RuBiSb (P21/c), (010) surface, 10.2 Å film by r2SCAN+rVV10 (remark: doubtful: it includes the strain energy of another functional's geometry) => surface energy σ 1.26 J/m^2
AuAlS2 (110) surface (P2/c), 12.6 Å film by PET-OMAD-S (machine-learned potential) => surface energy σ 0.63 J/m^2
YScZnIn (F-43m), (110) surface, 5.0 Å film by DFT-r2SCAN => surface energy σ 1.11 J/m^2
Cd3Hg2S2Te3 (11-20) surface (R3m), 8.8 Å film by mBEEF (remark: doubtful: it includes the strain energy of another functional's geometry) => surface energy σ 0.14 J/m^2
MgHg2Se3 (010) surface (Imm2), 12.9 Å film by DFT-HSE06 => surface energy σ 0.17 J/m^2
La2ScAg (110) surface (P4mm), 5.0 Å film by r2SCAN+SOC (remark: doubtful: it includes the strain energy of another functional's geometry) => surface energy σ 0.80 J/m^2
LaAuAgGe2 (100) surface (I-4m2), 4.4 Å film by DFT-HSE06 (remark: doubtful: it includes the strain energy of another functional's geometry) => surface energy σ 1.06 J/m^2
CeCu2Si2 (I4/mmm), (100) surface, 6.0 Å film by DFT-HSE06 (remark: doubtful: it includes the strain energy of another functional's geometry) => surface energy σ 1.78 J/m^2